Computed values

crystal, symmetry, theory, result
MnO6PoSb, Cc, r2SCAN+U, size of the Sb NMR quadrupolar coupling C_Q 104 MHz; highest-frequency Sb NQR line 30.7 MHz; electric field gradient (EFG) V_zz at polonium nuclei 16.6 ×10²¹ V/m²; polonium electric field gradient (EFG) asymmetry parameter 0.54
AsNV3, Cmcm, r2SCAN, size of the N NMR quadrupolar coupling C_Q 0.729 MHz; highest-frequency N NQR line 0.558 MHz
Ni2Sc2O7 (nickel scandium oxide), Fd-3m, r2SCAN+U, size of the Sc NMR quadrupolar coupling C_Q 25.4 MHz; highest-frequency Sc NQR line 5.44 MHz
MgZnGe, Pnma, r2SCAN, size of the Zn NMR quadrupolar coupling C_Q 3.91 MHz; highest-frequency Zn NQR line 1.14 MHz; electric field gradient (EFG) V_zz at germanium nuclei 4.64 ×10²¹ V/m²; germanium electric field gradient (EFG) asymmetry parameter 0.89; size of the Ge NMR quadrupolar coupling C_Q 22.0 MHz; highest-frequency Ge NQR line 3.42 MHz
CrPd6Cu2 intermetallic, C2/m, r2SCAN, size of the Cu NMR quadrupolar coupling C_Q 4.99 MHz; highest-frequency Cu NQR line 2.53 MHz
Ba2ScO4 (barium scandium oxide), I4/mmm, r2SCAN, size of the Sc NMR quadrupolar coupling C_Q 5.32 MHz; highest-frequency Sc NQR line 1.14 MHz
RuZn2Si (ruthenium zinc silicide), P6_3/mmc, r2SCAN, size of the Zn NMR quadrupolar coupling C_Q 8.99 MHz; highest-frequency Zn NQR line 2.70 MHz; electric field gradient (EFG) V_zz at silicon nuclei 7.42 ×10²¹ V/m²; silicon electric field gradient (EFG) asymmetry parameter 0.00
HfZrAg4 intermetallic, P4/mmm, r2SCAN, size of the Zr NMR quadrupolar coupling C_Q 17.6 MHz; highest-frequency Zr NQR line 5.27 MHz
K2SrPbBr6, P21/c, r2SCAN+rVV10, size of the Sr NMR quadrupolar coupling C_Q 5.61 MHz; highest-frequency Sr NQR line 0.893 MHz; electric field gradient (EFG) V_zz at lead nuclei 3.01 ×10²¹ V/m²; lead electric field gradient (EFG) asymmetry parameter 0.84
Ca2NiPd3Sb4, P-4m2, r2SCAN, size of the Ni NMR quadrupolar coupling C_Q 2.00 MHz; highest-frequency Ni NQR line 1.00 MHz
CCr2HfP, Cmcm, r2SCAN, size of the Cr NMR quadrupolar coupling C_Q 10.0 MHz; highest-frequency Cr NQR line 5.34 MHz; electric field gradient (EFG) V_zz at carbon nuclei -3.16 ×10²¹ V/m²; carbon electric field gradient (EFG) asymmetry parameter 0.32; electric field gradient (EFG) V_zz at phosphorus nuclei 4.13 ×10²¹ V/m²; phosphorus electric field gradient (EFG) asymmetry parameter 0.15
LiGaUBr6, P-31c, r2SCAN+U, size of the Ga NMR quadrupolar coupling C_Q 2.64 MHz; highest-frequency Ga NQR line 1.35 MHz; electric field gradient (EFG) V_zz at bromine nuclei 10.4 ×10²¹ V/m²; bromine electric field gradient (EFG) asymmetry parameter 0.98; size of the Br NMR quadrupolar coupling C_Q 77.3 MHz; highest-frequency Br NQR line 44.5 MHz
ZrTiCN, R3m, r2SCAN, size of the N NMR quadrupolar coupling C_Q 0.148 MHz; highest-frequency N NQR line 0.111 MHz
Ba2InTiSe5, Cmc21, r2SCAN+rVV10, size of the Ti NMR quadrupolar coupling C_Q 37.6 MHz; highest-frequency Ti NQR line 8.06 MHz
Na2RbS4Sb, I-42m, r2SCAN+rVV10, size of the Na NMR quadrupolar coupling C_Q 3.74 MHz; highest-frequency Na NQR line 1.87 MHz; electric field gradient (EFG) V_zz at antimony nuclei 0.90 ×10²¹ V/m²; antimony electric field gradient (EFG) asymmetry parameter 0.00; size of the Sb NMR quadrupolar coupling C_Q 11.9 MHz; highest-frequency Sb NQR line 3.56 MHz
double perovskite Ba2CoMoO6, -, r2SCAN+U, size of the Co NMR quadrupolar coupling C_Q 98.4 MHz; highest-frequency Co NQR line 21.1 MHz; electric field gradient (EFG) V_zz at molybdenum nuclei -0.069 ×10²¹ V/m²; molybdenum electric field gradient (EFG) asymmetry parameter 0.98; size of the Mo NMR quadrupolar coupling C_Q 0.037 MHz; highest-frequency Mo NQR line 0.010 MHz
CsRbSSe2Si, C2/m, r2SCAN+rVV10, size of the Rb NMR quadrupolar coupling C_Q 9.80 MHz; highest-frequency Rb NQR line 4.90 MHz; electric field gradient (EFG) V_zz at silicon nuclei -2.91 ×10²¹ V/m²; silicon electric field gradient (EFG) asymmetry parameter 0.83; electric field gradient (EFG) V_zz at sulfur nuclei -12.3 ×10²¹ V/m²; sulfur electric field gradient (EFG) asymmetry parameter 0.56
KCaTaS4 (potassium calcium tantalum sulfide), P2_1/m, r2SCAN+rVV10, size of the Ca NMR quadrupolar coupling C_Q 1.95 MHz; highest-frequency Ca NQR line 0.409 MHz; electric field gradient (EFG) V_zz at tantalum nuclei -11.4 ×10²¹ V/m²; tantalum electric field gradient (EFG) asymmetry parameter 0.81; size of the Ta NMR quadrupolar coupling C_Q 876 MHz; highest-frequency Ta NQR line 175 MHz
Mo2IrB2 (molybdenum iridium boride), Immm, r2SCAN, size of the B NMR quadrupolar coupling C_Q 0.426 MHz; highest-frequency B NQR line 0.225 MHz
TaCo3Ga2 intermetallic, P-3m1, r2SCAN, size of the Ga NMR quadrupolar coupling C_Q 2.24 MHz; highest-frequency Ga NQR line 1.12 MHz
Co2LaPSi, I4mm, r2SCAN, size of the Co NMR quadrupolar coupling C_Q 28.2 MHz; highest-frequency Co NQR line 6.04 MHz; electric field gradient (EFG) V_zz at silicon nuclei 4.61 ×10²¹ V/m²; silicon electric field gradient (EFG) asymmetry parameter 0.00; electric field gradient (EFG) V_zz at phosphorus nuclei 5.07 ×10²¹ V/m²; phosphorus electric field gradient (EFG) asymmetry parameter 0.00
YZrSbO6, P-31c, r2SCAN, size of the O NMR quadrupolar coupling C_Q 4.60 MHz; highest-frequency O NQR line 1.35 MHz
LaMn2Ir3 intermetallic, P6/mmm, r2SCAN, size of the Mn NMR quadrupolar coupling C_Q 40.2 MHz; highest-frequency Mn NQR line 12.1 MHz
K2CaCuBr5 (potassium calcium copper bromide), Cmc2_1, r2SCAN+rVV10, size of the Cu NMR quadrupolar coupling C_Q 19.5 MHz; highest-frequency Cu NQR line 10.1 MHz
NiMnSe2 (nickel manganese selenide), P-3m1, r2SCAN, size of the Mn NMR quadrupolar coupling C_Q 8.69 MHz; highest-frequency Mn NQR line 2.61 MHz; electric field gradient (EFG) V_zz at selenium nuclei -3.75 ×10²¹ V/m²; selenium electric field gradient (EFG) asymmetry parameter 0.00
ZrGa, I41/amd, r2SCAN, size of the Ga NMR quadrupolar coupling C_Q 10.8 MHz; highest-frequency Ga NQR line 6.04 MHz
Zr2TiRh2In3 intermetallic, Amm2, r2SCAN, size of the Ti NMR quadrupolar coupling C_Q 20.4 MHz; highest-frequency Ti NQR line 4.32 MHz; electric field gradient (EFG) V_zz at rhodium nuclei 9.83 ×10²¹ V/m²; rhodium electric field gradient (EFG) asymmetry parameter 0.15
LaPtBi intermetallic, P6_3mc, r2SCAN+rVV10, size of the Bi NMR quadrupolar coupling C_Q 85.3 MHz; highest-frequency Bi NQR line 14.2 MHz
SrCoGe (strontium cobalt germanide), P4/nmm, r2SCAN+rVV10, size of the Co NMR quadrupolar coupling C_Q 14.2 MHz; highest-frequency Co NQR line 2.75 MHz; electric field gradient (EFG) V_zz at germanium nuclei 5.57 ×10²¹ V/m²; germanium electric field gradient (EFG) asymmetry parameter 0.13; size of the Ge NMR quadrupolar coupling C_Q 26.4 MHz; highest-frequency Ge NQR line 4.39 MHz
Na3LiZnTeO6, C2, r2SCAN, size of the Zn NMR quadrupolar coupling C_Q 8.19 MHz; highest-frequency Zn NQR line 2.45 MHz; electric field gradient (EFG) V_zz at tellurium nuclei -1.62 ×10²¹ V/m²; tellurium electric field gradient (EFG) asymmetry parameter 0.23
MgIrZnSi (magnesium iridium zinc silicide), P-6m2, r2SCAN, size of the Zn NMR quadrupolar coupling C_Q 2.92 MHz; highest-frequency Zn NQR line 0.876 MHz
Cu2O8SmSr2Ta, P4/mmm, r2SCAN+U, size of the Cu NMR quadrupolar coupling C_Q 73.5 MHz; highest-frequency Cu NQR line 36.7 MHz; electric field gradient (EFG) V_zz at tantalum nuclei -9.53 ×10²¹ V/m²; tantalum electric field gradient (EFG) asymmetry parameter 0.00; size of the Ta NMR quadrupolar coupling C_Q 731 MHz; highest-frequency Ta NQR line 157 MHz